* (120)-oriented orthorhombic MgGa2GeN4 surface [Pmn2_1, orthorhombic]: r2SCAN surface energy 1.87 J/m²